{"formula": "TaTi3W4", "sg": "No. 35", "xc": "optB88-vdW", "density of states within about 0.2 eV of the Fermi level [states/eV per atom]": 1.211}
{"formula": "Rh5ScTi4 (101) surface", "sg": "No. 123", "case": "11.7 Å thick", "xc": "PBEsol", "density of states within about 0.2 eV of the Fermi level [states/eV per atom]": 0.860}
{"formula": "PtB", "sg": "P-3m1", "xc": "r2SCAN+SOC", "density of states within about 0.2 eV of the Fermi level [states/eV per atom]": 0.085}
{"formula": "MoW6 (100) surface", "sg": "No. 139", "case": "7.9 Å thick", "xc": "TASK", "density of states within about 0.2 eV of the Fermi level [states/eV per atom]": 0.921}
{"formula": "Sc2RuZn2", "sg": "I4/mmm", "case": "(110) surface, 9.1 Å film", "xc": "HSE06", "density of states within about 0.2 eV of the Fermi level [states/eV per atom]": 0.384}
{"formula": "Ga3La (001) surface", "sg": "No. 12", "case": "6.9 Å thick", "xc": "LDA", "density of states within about 0.2 eV of the Fermi level [states/eV per atom]": 0.662}
{"formula": "BiLa2Te", "sg": "No. 141", "xc": "LDA", "density of states within about 0.2 eV of the Fermi level [states/eV per atom]": 0.539}
{"formula": "Zr3NbC2N2", "sg": "R-3m", "case": "(11-20) surface, 6.4 Å film", "xc": "HSE06", "density of states within about 0.2 eV of the Fermi level [states/eV per atom]": 0.357}
{"formula": "Ca2GeSiZn2 (11-20) surface", "sg": "No. 187", "case": "6.3 Å thick", "xc": "MGGAC", "density of states within about 0.2 eV of the Fermi level [states/eV per atom]": 0.276}
{"formula": "BiGa2Sn2", "sg": "No. 127", "xc": "PBEsol", "density of states within about 0.2 eV of the Fermi level [states/eV per atom]": 0.471}
{"formula": "V2MoCr", "sg": "Fm-3m", "xc": "HSE06", "density of states within about 0.2 eV of the Fermi level [states/eV per atom]": 0.645, "mean Fermi velocity [10⁵ m/s]": 6.419}
{"formula": "Au5Pt4", "sg": "No. 139", "xc": "AM05", "density of states within about 0.2 eV of the Fermi level [states/eV per atom]": 0.769}
{"formula": "GeNSc3 (100) surface", "sg": "No. 127", "case": "6.1 Å thick", "xc": "r2SCAN", "density of states within about 0.2 eV of the Fermi level [states/eV per atom]": 1.041}
{"formula": "CaSi2Zn2", "sg": "No. 139", "xc": "vdW-DF3-opt2", "density of states within about 0.2 eV of the Fermi level [states/eV per atom]": 0.200}
{"formula": "MgZr (001) surface", "sg": "No. 129", "case": "9.5 Å thick", "xc": "r2SCAN", "density of states within about 0.2 eV of the Fermi level [states/eV per atom]": 1.203}
{"formula": "ordered NbW0.5Mo0.5", "sg": "No. 225", "xc": "BEEF-vdW", "density of states within about 0.2 eV of the Fermi level [states/eV per atom]": 0.602, "mean Fermi velocity [10⁵ m/s]": 7.868}